α-cristobalite SiO2(101) slab bearing 4.9 single silanols (≡Si-OH) per square nanometer of surface, gain peak (mostly the O-H stretch of weakly hydrogen-bonded OH bonded to Hf and Si) in the infrared difference spectrum (after less before, reacting groups only, field normal to the surface, 20 cm-1 line width) of the step B-O-H* + Hf(NMe2)4 → B-O-Hf(NMe2)3* + HNMe2 (earlier: BCl3 binds at O-H and loses Cl as HCl, then H2O replaces the grafted group's Cl with OH, releasing HCl (twice)), simulation cell of 1.6 nm²
functional: r2SCAN+rVV10
remark: such values missed their lab check in r2SCAN+rVV10; the product may have lower forms
harmonic wavenumber: 3583 cm-1